Calculated properties

With DFT-PBEsol, we obtain for the (100) tetragonal Ca₂BeN₂ surface (space group I4/mmm, #139) (7.0 Å thick layer) a WF of 2.5 eV.

Calculations on the (100) surface of Y6BS5 (space group C2/m) (9.4 Å film) with HISS yield a WF of 3.3 eV.

Calculations on the (001) monoclinic Na₆MgSn₂ surface (space group C2/m, #12) (9.2 Å thick layer) with DFT (LDA) yield a WF of 3.0 eV.

With DFT-r2SCAN, we obtain for the (010) orthorhombic ordered W₀.₅Mo₀.₅Ge₂ surface (space group Cmmm, #65) (12.3 Å thick layer) a WF of 4.5 eV.